DD-r²SCAN + one-dimensional multiphonon theory with HSE06 coupling run on rutile SnO2, mercury substitutional on tin, net spin 2 μB at charge 0 and 1 μB at charge -1 (remark: from an extrapolated curve; depends on where the coupling is taken; such values missed their lab check badly, and real capture can be far faster) finished: direct non-radiative multiphonon capture cross-section for electrons at 300 K, defect initially in charge state 0 = 7.5e-19 cm²
r²SCAN+rVV10 on r²SCAN geometries run on (110) surface of aluminum, initially bare, with 8.9 fluorine atoms added per square nanometer, recoil ejection of AlF from the surface, kick along the outward normal to the group AlF as a whole, which has 4 Al-F and 1 Al-Al bonds to the surface and whose Al lies 1.43 Å below the highest atom, 0.90 nm² cell at 0 K (remark: the same calculation in r2SCAN missed its lab check on differences between elements' cohesive energies) finished: ΔE for removal of neutral AlF to infinity (all atoms frozen) = 8.53 eV
optB88-vdW//rev-vdW-DF2 run on the reaction AlI3* → AlI2* + I* on Al/Sc-terminated Al3Sc(111) precovered with 2.5 (MeCp) per nm², 2.03 nm² cell (remark: the same calculation in rev-vdW-DF2 missed its lab check on clean surfaces' barriers; the surface itself rearranges; it may split as it lands; may include a further rebuilding of the surface) finished: activation energy (E_a) relative to the adsorbed reactant state = 0.05 eV
r²SCAN+rVV10 run on otherwise H-passivated (110) surface of Si, band of the bend of SiH bonded to three Si (the lower in wavenumber of 2 such; one mode per cell) at the reacting site after the step Si2H5* → SiH* + SiH4(g) (at two bonded surface atoms (Si-Si2H5 and Si-H)), 1.3 nm² cell (remark: not checked against measurements; the product may have lower forms) finished: I_IR per cell (E ⊥ surface) = 1.0 km/mol
DD-PBE0 on HSE06 geometries run on quartz (SiO2) (space group No. 154), oxygen-sulfur pair (O_{i}–S_{O}), charge +1, spin 1/2, about C1 symmetry, nucleus: O with 2 Si at 1.59 to 1.63 Å, 2.93 Å from the atom with the most spin finished: isotropic part of the ¹⁷O hyperfine tensor = -2.21 MHz, ¹⁷O anisotropic HFCC A_aniso (A∥ = A_iso + 2A_aniso) = -2.21 MHz, ¹⁷O NQCC = -5.09 MHz, atomic spin population (Voronoi partitioning) = 0.012 electrons
harmonic transition-state theory on optB88-vdW//rev-vdW-DF2 run on N2H4* + F* → NH2NH* + HF* on Rh(111) (9.9 F/nm² precoverage), 1.01 nm² cell (remark: the same calculation in rev-vdW-DF2 missed its lab check on clean surfaces' barriers; an adsorbed state may be short-lived) finished: log10(k_rev/s⁻¹) at 300 °C, per site at unit coverages = 7.0
harmonic transition-state theory on RPBE//rev-vdW-DF2 run on reaction MoCp(CO)2(NO)* → MoCp(CO)2* + NO* on Mo(110) precovered with 4.6 NH per nm², 1.75 nm² cell (remark: an adsorbed state may be short-lived; the saddle has no imaginary mode on a rigid slab; a lower path, on which other bonds change too, may exist; may be too fast, as any rise to the separated fragments isn't counted) finished: 200 °C forward rate constant, log10(k/s⁻¹) = 3.6, 300 °C forward rate constant, log10(k/s⁻¹) = 5.2, 400 °C forward rate constant, log10(k/s⁻¹) = 6.3
LAK on r²SCAN geometries run on amorphous InZnO_x (In/Zn = 1/3), O atom (of a hydroxyl; neighbours Zn at 2.04 Å (which has 4 O), Zn at 2.07 Å (4 O), In at 2.31 Å (6 O); H at 1.005 Å; 1.01 Å from the defect) at interstitial H (charge +1; as a hydroxyl; nearest metals Zn at 2.2 Å, Zn at 2.5 Å, In at 2.7 Å, In at 2.8 Å and Zn at 2.8 Å) (remark: such values missed their lab check; a learned potential made the glass; the sign means little, as η is near 1) finished: ¹⁷O quadrupolar coupling constant C_Q = -3.79 MHz, η (EFG) = 0.80
HSE06 on r²SCAN geometries run on amorphous In-Ga oxide (In:Ga = 1:5), Ga atom (bonded to 4 O at 1.81 to 1.94 Å), defect-free, quenched sample 5 (remark: such values missed their lab check; a learned potential made the glass) finished: ⁷¹Ga quadrupolar coupling constant C_Q = 25.3 MHz
r²SCAN on r²SCAN+rVV10 geometries run on hydroxylated m-HfO2(001) slab with 7.6 bridge-bonded OH per nm² of surface, C atom (in C4H12HfN2; bonded to 3 H and N; one of 4 alike) of the adsorbed product of the step O-H* + O-Hf(NMe2)3* → (O)2Hf(NMe2)2* + HNMe2 (earlier: Hf(NMe2)4 binds at O-H and loses NMe2 as HNMe2), coverage 0.95 per nm² (remark: the product may have lower forms) finished: Bader atomic charge q(C) in the electronic ground state = 0.31 e, Q_Bader of C (final state, incl. core-hole charge) = -0.81 e, Bader electrons gained by the adsorbate upon core-hole creation (overestimates the charge transfer) = 0.17, peak-to-peak variation of the initial-state carbon 1s shift among like atoms = 0.23 eV
RPBE run on CeO2 (space group Fm-3m), fluorite-type structure, in shear on (001) along [100], other stresses relaxed (remark: the same calculation in r2SCAN missed its lab check; in r2SCAN an instability sets in before the peak) finished: ideal shear strength τ_max (first peak of true stress vs. strain) = 11.0 GPa
rev-vdW-DF2 with HSE06 band edges run on sphalerite-type CdTe, bismuth substitutional on cadmium, with the pure elements as reservoirs (remark: not checked against measurements) finished: formation energy ΔE_f with the Fermi level at the center of the bandgap = 1.24 eV, stable charge state q at midgap E_F = 1 e
G0W0@ωB97X-D3(BJ)//ωB97X-D3(BJ) run on gaseous Co(CO)2(NO)(thf), name: dicarbonyl(nitrosyl)(tetrahydrofuran)cobalt (remark: not checked against measurements; spin-contaminated) finished: IE of occupied level 31, numbered from the top with degenerate levels merged = 20.4 eV, IE of occupied level 32, numbered from the top with degenerate levels merged = 20.8 eV, IE of occupied level 33, numbered from the top with degenerate levels merged = 21.6 eV, IE of occupied level 34, numbered from the top with degenerate levels merged = 24.5 eV, IE of occupied level 35, numbered from the top with degenerate levels merged = 25.5 eV, IE of occupied level 36, numbered from the top with degenerate levels merged = 32.8 eV
r²SCAN-D4/SMD//B3LYP-D4 run on process HCl + Al(OH)2(PH2)(H2O) → PH3 + AlCl(OH)2(H2O) in the aqueous phase, undissociated molecules at 1 mol/L in pure water, no explicit solvent (remark: checked against only a few measurements) finished: reaction Gibbs energy Δ_rG at 25 °C = -129.9 kJ mol⁻¹
r²SCAN molecular dynamics run on bare wurtzite ZnO(10-10), recoil ejection of Zn from the surface, kick along the outward normal to the Zn atom, which has 4 Zn-O bonds to the surface and lies 0.84 Å below the highest atom, 1.34 nm² cell at 0 K (remark: not checked against measurements; it passes close to another atom; a weaker kick sends it skimming sideways, and might free it in the end) finished: E_th for recoil ejection = 14.0 eV, ratio of threshold recoil energy to frozen-atom removal energy = 1.80
DFT-HSE06 run on Al3GaP4 (space group No. 215), boron substitutional on aluminum, an ordered alloy finished: single stable charge state of the dopant = 0.00 e
HSE06 on r²SCAN+rVV10 geometries run on wurtzite ZnO alloyed with Li and B at 8.33% and 8.33% of the cation sites, respectively, stress-free, one quasi-random Zn40Li4B4O48 cell, lowest unconstrained path found for polarization reversal in 48 formula units (remark: not checked against measurements) finished: polarisation switching barrier = 56.0 meV per formula unit
rev-vdW-DF2//r²SCAN+rVV10 run on initially bare Ag(111), after adsorbing 6.9 Br per nm², removal of one surface atom as Ag(g), 0.86 nm² cell (remark: not checked against measurements; a rebuilt layer, which a real surface needn't reach; an upper bound) finished: ΔE_removal at the most favorable site found, with any ligands drawn from the surface = 2.80 eV
r²SCAN-D4//rev-vdW-DF2 run on sublimation 1/2 Mn2(C4H14NSi2)4(s) → MnC8H28N2Si4(g) (C4H14NSi2 has SMILES C[SiH](C)[N-][SiH](C)C), molecular crystal, space group P-1, 1 formula unit per primitive cell (remark: the same calculation in rev-vdW-DF2 missed its lab check on differences between like compounds; the crystal's bond lengths may be wrong, to judge by measurements) finished: ΔH_subl at T = 298 K = 168.4 kJ mol⁻¹
DFT-r2SCAN run on hydrogen interstitial defect in amorphous In-Sn-Zn oxide of metal composition In:Sn:Zn = 4:1:1, 150-atom sample no. 2 (remark: a learned potential made the glass; not checked against measurements; the RPA puts such levels lower in energy; the trap may ionise in a larger cell) finished: energy of the conduction band minimum relative to the (+1/-1) transition level, between each charge state's most favourable site = -1.20 eV
DFT-r2SCAN run on amorphous In-Ga oxide (In:Ga = 1:1), O atom (bonded to 3 In and 1 Ga; to 2 In and 1 Ga without the defect; 3.78 Å from the defect) at an O vacancy (charge +2; the missing O was bonded to 3 In and 1 Ga; nearest metals In at 2.3 Å, Ga at 2.4 Å, In at 2.6 Å, In at 2.8 Å and In at 3.8 Å) (remark: not checked against measurements; a learned potential made the glass; without the cell's charged background, about 0.2 eV higher per unit of positive charge; with the core hole its sign may differ) finished: O 1s binding energy shift in the initial-state approximation, relative to the O mean in the pristine film = 0.26 eV, initial-state chemical shift of the O 1s XPS binding energy from the same atom's defect-free value = 0.29 eV
DFT-r2SCAN run on Ta4N3 (space group No. 139), nickel hopping between interstitial positions, vacancy-ordered rock-salt structure (remark: not checked against measurements; the ideal crystal is unstable in this method; a lower path may be missing) finished: activation energy for migration within the (001) plane = 4.04 eV, upper limit on the migration energy for diffusion in all three dimensions = 4.30 eV, transition-state solution energy of Ni, highest saddle, vs. elemental bulk Ni = 6.47 eV
BEEF-vdW on rev-vdW-DF2 geometries run on bare Pt(111) surface, ordered monolayer of the amine C4H11N (R-NH2 → RNH2*, R = butyl), 4.28 molecules per nm², 2 per cell (remark: not checked against measurements) finished: grafting energy per molecule from the vapour onto the ungrafted surface (favourable when negative) = -0.82 eV, bare-substrate work function = 5.92 eV
RPBE on r²SCAN geometries run on Re-for-Ru substitution in amorphous Ru72B28, mean over sites (remark: not checked against measurements; a learned potential made the glass) finished: substitutional defect formation energy (bulk Re and bulk Ru reservoirs) = -0.12 eV
HSE06 on r²SCAN geometries run on a-In–Ga–Zn–O with cation ratio In:Ga:Zn = 4:1:1, O atom (bonded to 3 In; 3.67 Å from the defect) at interstitial H (charge -1; as a hydroxyl; nearest metals In at 2.6 Å, In at 2.7 Å, In at 2.7 Å, In at 2.7 Å and In at 2.7 Å) (remark: such values missed their lab check; a learned potential made the glass; the structure isn't a minimum in HSE06; it may ionize in a larger cell; metals trap two of the electrons, and in HSE06 such forms are almost never as stable as charge +1) finished: ¹⁷O quadrupolar coupling constant C_Q = 3.74 MHz
r²SCAN + Landauer transport run on interstitial O at the Σ5 (310)[001] symmetric tilt grain boundary in θ-CuAl2, 1.1 solute atoms per nm² (remark: this method missed its lab check on pure metals' clean boundaries; may include another fault beside the boundary; may not be converged) finished: solute-induced increase in specific grain boundary resistance = 0.161 fΩ m², resistance-area product = 0.663 fΩ m², mean electron reflectance = 38.0 %, Landauer–Büttiker conductance per unit area = 0.5736 ×10¹⁵ S/m²
DFT-r2SCAN run on non-polar orthorhombic (Pbcn) HfO2 with uncompensated vacancies on 3.12% of the O sites, clamped to the polar phase's (001) plane at -2% biaxial strain, in its own lowest orientation, Hf32O62 cell (remark: not checked against measurements) finished: minimum pseudocubic lattice parameter = 4.927 Å, intermediate pseudocubic lattice parameter = 5.140 Å, longest pseudocubic lattice parameter = 5.722 Å
r²SCAN molecular dynamics run on β-Si3N4(0001) with 6.0 NH2 and 6.0 NH per nm², after 6.0 exchanges per nm² of NH2 for Cl, one impact of a neutral 50 eV Ar atom, incident along the normal, on a line that passes 0.08 Å from H 0.7 Å above the top and 0.49 Å from N 0.1 Å below the top, slab at 0 K, depths below the host's highest atom, negative above it (remark: one trajectory, not a mean) finished: E_kin of the projectile at 27.2 fs = 20.37 eV, E_kin of the projectile at 27.7 fs = 19.25 eV, E_kin of the projectile at 59.5 fs = 1.07 eV, E_kin of the projectile at 132.9 fs = 2.66 eV, E_kin of the projectile at 194.6 fs = 3.71 eV, E_kin of the projectile at 236 fs = 4.42 eV
harmonic transition-state theory on rev-vdW-DF2 run on SiH2Cl2* dissociation to SiHCl2* + H* on the (110) face of Si-terminated Mo3Si carrying 3.7 PF3 per nm², 1.35 nm² cell (remark: this method missed its lab check on clean surfaces' barriers; the layer rearranges into a higher form than its reference, and a lower one may exist; an adsorbed state may be short-lived) finished: 200 °C forward rate constant, log10(k/s⁻¹) = 12.3, 300 °C forward rate constant, log10(k/s⁻¹) = 12.5, 400 °C forward rate constant, log10(k/s⁻¹) = 12.7
transition-state theory on ωB97M-V//r²SCAN+rVV10 run on hydroxyl-covered β-Ga2O3(010) surface bearing 5.8 terminal and 5.8 bridging OH groups nm⁻², reaction OH* + MeOH → OMe* + H2O (surface group's replacement), 1.37 nm² cell (remark: not checked against measurements; the barrier may be largely the molecule's release from another site; the products lie above the transition state) finished: log₁₀ of the first-order rate constant for reaction from the adsorbed state, in s⁻¹, at 400 °C = 7.4
DFT-HSE06 run on 4H-SiC, vacancy-phosphorus pair (Vac_{Si}–P_{Si}), in its lowest form at each charge (remark: not checked against measurements) finished: ΔE_form at ε_vol = -1.5% (hydrostatic), q = -1, E_F at VBM = 3 meV, ΔE_form at ε_vol = +1.5% (hydrostatic), q = -1, E_F at VBM = -18 meV, formation energy at -2% (001) biaxial strain relative to the unstrained crystal, charge state -1, Fermi level at the valence band maximum = -155 meV, formation energy at +2% (001) biaxial strain relative to the unstrained crystal, charge state -1, Fermi level at the valence band maximum = -201 meV, formation energy at -1% strain under [100] uniaxial stress relative to the unstrained crystal, charge state -1, energetically most favourable orientation, Fermi level at the valence band maximum = -85 meV, formation energy at +1% strain under [100] uniaxial stress relative to the unstrained crystal, charge state -1, energetically most favourable orientation, Fermi level at the valence band maximum = -57 meV
HSE06 on r²SCAN geometries run on amorphous InZnO_x (In/Zn = 1/2), Zn atom (bonded to 4 O; 3.17 Å from the defect) at interstitial H (charge -1; as H on metal; nearest metals Zn at 1.9 Å, In at 1.9 Å, Zn at 1.9 Å, Zn at 3.2 Å and Zn at 3.2 Å) (remark: such values missed their lab check; a learned potential made the glass; usually not the lowest form at this charge; includes a lasting rearrangement of the glass) finished: ⁶⁷Zn quadrupolar coupling constant C_Q = 19.6 MHz